Simulation summary

When Al3O3N (P63/m) is calculated with HSE06 hybrid DFT, the mean atomic volume is 11.7 Å3/atom. We ran HSE06 hybrid DFT on F1 Mg1 P1 Sr1 (#129) and found that its mean atomic volume is 19.9 Å3/atom. We ran r2SCAN meta-GGA on Co1 P1 V1 (#216) and found that its mean atomic volume is 12.7 Å3/atom. When Pb1 Pt1 Se3 (#62) is calculated with r2SCAN+rVV10, the mean atomic volume is 23.4 Å3/atom. We ran r2SCAN meta-GGA on C2 Mo1 Nb1 (#194) and found that its mean atomic volume is 10.7 Å3/atom. We ran optB86b-vdW on Cl1 Sc1 Te1 (#59) and found that its mean atomic volume is 28.4 Å3/atom. We ran r2SCAN+rVV10 on Au3 Hf2 (#139) and found that its mean atomic volume is 18.6 Å3/atom. We ran r2SCAN meta-GGA on O7 Sn1 Ti3 (#2) and found that its mean atomic volume is 12.1 Å3/atom.